Calculated properties

We ran GGA-PBEsol on Mg2Cd2SeS3 (space group Cm, #8) and found that its mean nearest-neighbour (NN) distance of sulfur for a coordination number of 4 is 2.498 Å and its mean nearest-neighbour (NN) distance of selenium for a coordination number of 4 is 2.567 Å.

We ran GGA-PBEsol on Cd4ZnSeS4 (space group Cm, #8) and found that its mean nearest-neighbour (NN) distance of sulfur for a coordination number of 4 is 2.477 Å and its mean nearest-neighbour (NN) distance of selenium for a coordination number of 4 is 2.608 Å.

We ran GGA-PBEsol on Li4H4SeSO10 (space group P1, #1) and found that its mean nearest-neighbour (NN) distance of sulfur for a coordination number of 4 is 1.490 Å.

When Ta3SeS3 (space group Cm) is calculated with GGA-PBE, the mean nearest-neighbour (NN) distance of sulfur for a coordination number of 4 is 2.514 Å and the mean nearest-neighbour (NN) distance of selenium for a coordination number of 4 is 2.690 Å.

When Mg3Cd3Zn6Se4S8 (space group Cm) is calculated with GGA-PBEsol, the mean nearest-neighbour (NN) distance of sulfur for a coordination number of 4 is 2.409 Å and the mean nearest-neighbour (NN) distance of selenium for a coordination number of 4 is 2.522 Å.

We ran r²SCAN on beta-lithium sulfate and found that its mean nearest-neighbour (NN) distance of sulfur for a coordination number of 4 is 1.480 Å.

When Ag2Ga2SeS3 (space group C2, #5) is calculated with GGA-PBEsol, the mean nearest-neighbour (NN) distance of sulfur for a coordination number of 4 is 2.405 Å and the mean nearest-neighbour (NN) distance of selenium for a coordination number of 4 is 2.520 Å.

We ran r²SCAN on Hg7S2Te5 (space group Cm, #8) and found that its mean nearest-neighbour (NN) distance of sulfur for a coordination number of 4 is 2.622 Å.

We ran GGA-PBEsol on Mg2Cd2Se3S (space group Cm, #8) and found that its mean nearest-neighbour (NN) distance of sulfur for a coordination number of 4 is 2.522 Å and its mean nearest-neighbour (NN) distance of selenium for a coordination number of 4 is 2.591 Å.

We ran GGA-PBE on Cd2HgZn2Se3S2 (space group Cm, #8) and found that its mean nearest-neighbour (NN) distance of sulfur for a coordination number of 4 is 2.470 Å and its mean nearest-neighbour (NN) distance of selenium for a coordination number of 4 is 2.628 Å.

We ran GGA-PBEsol on Cu3VSe2S2 (space group Cmm2, #35) and found that its mean nearest-neighbour (NN) distance of sulfur for a coordination number of 4 is 2.244 Å.

We ran GGA-PBEsol on AgAlSeS (space group I2_12_12_1, #24) and found that its mean nearest-neighbour (NN) distance of sulfur for a coordination number of 4 is 2.392 Å.

When La4SeSO12 (space group C2, #5) is calculated with GGA-PBEsol, the mean nearest-neighbour (NN) distance of sulfur for a coordination number of 4 is 1.492 Å and the mean nearest-neighbour (NN) distance of selenium for a coordination number of 4 is 1.658 Å.

We ran r2SCAN+D3(BJ) on Hg4TeSO8 (space group P2, #3) and found that its mean nearest-neighbour (NN) distance of sulfur for a coordination number of 4 is 1.484 Å and its mean nearest-neighbour (NN) distance of tellurium for a coordination number of 4 is 1.829 Å.

When Cd4ZnSe3S2 (space group Cm, #8) is calculated with GGA-PBEsol, the mean nearest-neighbour (NN) distance of sulfur for a coordination number of 4 is 2.489 Å and the mean nearest-neighbour (NN) distance of selenium for a coordination number of 4 is 2.588 Å.

When Hf4TeS3O20 (space group Pm, #6) is calculated with GGA-PBE, the mean nearest-neighbour (NN) distance of sulfur for a coordination number of 4 is 1.483 Å and the mean nearest-neighbour (NN) distance of tellurium for a coordination number of 4 is 1.814 Å.